First-principles data

AsSbSTe2, 2D form, +3% biaxial strain in its plane by LAK -> theoretical band gap 0.8 eV
monoclinic In4S3Se3 (P2/m) by PBEsol+D3(BJ) -> theoretical band gap 0.0 eV
InAl3O6 (R3) by PBE+D3(BJ) -> theoretical band gap 3.5 eV
IrRuCl6, 2D form, +2% uniaxial strain along a shortest lattice vector by DFT-PBEsol -> theoretical band gap 0.0 eV